Computed values

compound  space group  system  method  change of volume by one atom of Os [Å³]
ordered Co3Ge0.5Si0.5  P4/mmm, No. 123  Os as a dilute alloying solute  r2SCAN meta-GGA  6.1